1. Sr3Zn3Al (space group P-1), neutral vacancy on the Zn sublattice (next to 1 Al and 1 Zn), supercell size: 28 atoms: HSE06 density of states within about 0.4 eV of the Fermi level 0.592 states/eV per atom
2. La2Ir2Cu (space group C2/m), neutral vacancy on the Cu sublattice, supercell size: 30 atoms: PBEsol (remark: doubtful: it relaxed to a cell whose proportions differ from the given one's by over 8%) density of states within about 0.4 eV of the Fermi level 0.620 states/eV per atom
3. CoPt3 (space group I4/mmm): PBEsol density of states within about 0.4 eV of the Fermi level 1.309 states/eV per atom, spin polarisation near the Fermi level -28.41 %, largest spin moment on one atom 1.932 μB; vs measured: CoPt3 (L1_2 ordered, Pm-3m): ordered moment 1.64 μB (for Co, bulk, chemically ordered, polarized neutron scattering)
4. PtTe5 (space group Cmmm), Sb substituting for Pt, 1 in 6: r2SCAN (remark: doubtful) density of states within about 0.4 eV of the Fermi level 0.286 states/eV per atom
5. Mo7CrN8 (space group P3m1), In substituting for Mo (site 3 of 3), 1 in 14: r2SCAN density of states within about 0.4 eV of the Fermi level 0.372 states/eV per atom, spin polarisation near the Fermi level -11.07 %, net spin moment of the cell 3.743 μB, largest spin moment on one atom 2.109 μB
6. Pd14InSb (space group P4/mmm), neutral In on the Pd site (site 2 of 5), supercell size: 32 atoms: HSE06 density of states within about 0.4 eV of the Fermi level 0.581 states/eV per atom
7. AgCuGa4 (space group P4/mmm), Pb-on-Ag substitution, 1 in every 4 substituted: r2SCAN density of states within about 0.4 eV of the Fermi level 0.281 states/eV per atom
8. Sr3Pd4Sb4 (space group Immm), neutral Pd vacancy (3-fold site), 33-atom cell: PBEsol density of states within about 0.4 eV of the Fermi level 0.484 states/eV per atom
9. Zr3TiSeTe7 (space group P3m1): rVV10 (remark: doubtful: the k-mesh, or the interpolation on it, may be too coarse) density of states within about 0.4 eV of the Fermi level 0.468 states/eV per atom
10. Hf4NO (space group P-1), neutral N vacancy, 36-atom cell: PBEsol density of states within about 0.4 eV of the Fermi level 0.491 states/eV per atom
11. Ti4MnRh3 (space group P4/mmm): MS1 (remark: doubtful: the cells may differ in a second way, such as a distortion that only some of them made, so their differences needn't come from the stated change) density of states within about 0.4 eV of the Fermi level 0.800 states/eV per atom
12. SrScP (space group P4/nmm): LDA density of states within about 0.4 eV of the Fermi level 0.947 states/eV per atom
13. V4InC2Sb (space group P-6m2): N12 density of states within about 0.4 eV of the Fermi level 0.825 states/eV per atom
14. Mg7Sb (space group P-6m2), Cd-on-Mg substitution (site 2 of 3), 1 in every 42 substituted: mBEEF density of states within about 0.4 eV of the Fermi level 0.349 states/eV per atom
15. NbWSe3Te (space group P3m1), Br-on-Te substitution (site 2 of 2), 1 in every 6 substituted: r2SCAN+rVV10 density of states within about 0.4 eV of the Fermi level 0.437 states/eV per atom
16. Sc3Zr (space group P-6m2): r2SCAN+SOC density of states within about 0.4 eV of the Fermi level 1.522 states/eV per atom
17. Mo2CoNi (space group P4/mmm), neutral Co vacancy, 32-atom cell: GAM density of states within about 0.4 eV of the Fermi level 0.933 states/eV per atom, spin polarisation near the Fermi level 1.41 %, net spin moment of the cell 4.605 μB, largest spin moment on one atom 1.227 μB
18. CdSn7O8 (space group Pmm2): HSE06 density of states within about 0.4 eV of the Fermi level 0.080 states/eV per atom
19. Nb2CuZn3 (space group P63/mmc): optB88-vdW density of states within about 0.4 eV of the Fermi level 0.850 states/eV per atom
20. δ-Pd2Al3, W-on-Al substitution (6-fold site), 5.56% W-doped: WC density of states within about 0.4 eV of the Fermi level 0.383 states/eV per atom
21. BaMg11Zn (space group P-1), neutral Zn on the Mg site (next to 2 Ba, 9 Mg and 1 Zn), supercell size: 26 atoms: vdW-DF3-opt1 density of states within about 0.4 eV of the Fermi level 0.467 states/eV per atom
22. Hf3ZrN2 (space group P-3m1), neutral Zr self-interstitial, supercell size: 36 atoms: HSE06 density of states within about 0.4 eV of the Fermi level 0.367 states/eV per atom
23. Ag (space group Fm-3m), substitutional Nb, 1 in every 27 substituted: r2SCAN (remark: doubtful) density of states within about 0.4 eV of the Fermi level 0.437 states/eV per atom
24. Ni6InSb (space group P-6m2), neutral interstitial H, supercell size: 24 atoms: HSE06 density of states within about 0.4 eV of the Fermi level 0.396 states/eV per atom
25. La2VIr4Si3 (space group P-4m2): HSE06 density of states within about 0.4 eV of the Fermi level 0.400 states/eV per atom, spin polarisation near the Fermi level -6.33 %, largest spin moment on one atom 1.491 μB
26. Ti4MnCu (space group P4/mmm): HSE06 density of states within about 0.4 eV of the Fermi level 0.721 states/eV per atom
27. ScCu4Al (space group F-43m): optB88-vdW density of states within about 0.4 eV of the Fermi level 0.287 states/eV per atom
28. CV2 (space group P-3m1), Sn substituting for V, 1 in 18: HSE06 density of states within about 0.4 eV of the Fermi level 0.370 states/eV per atom
29. L21 ZrCo2Al, Ga-on-Al substitution, 1 in every 8 substituted: r2SCAN+rVV10 density of states within about 0.4 eV of the Fermi level 0.422 states/eV per atom, spin polarisation near the Fermi level 60.61 %, net spin moment of the cell 8.009 μB, largest spin moment on one atom 0.788 μB
30. AgNiTe2 (space group R-3m), Mg-on-Ag substitution, 1 in every 7 substituted: r2SCAN+rVV10 density of states within about 0.4 eV of the Fermi level 0.547 states/eV per atom
31. LaPd4Se2 (space group P42/mnm), K-on-La substitution, 1 in every 4 substituted: PBEsol density of states within about 0.4 eV of the Fermi level 0.539 states/eV per atom
32. HfRh6Ge3P (space group P-6m2), neutral interstitial H, supercell size: 33 atoms: r2SCAN density of states within about 0.4 eV of the Fermi level 0.430 states/eV per atom